## AlB5N6 in P31m
MACE-MPA-0+D3(BJ) (machine-learned potential) results
ΔH$_{mix}$ relative to AlN (P63mc) and BN (P63mc): 161.6 meV per atom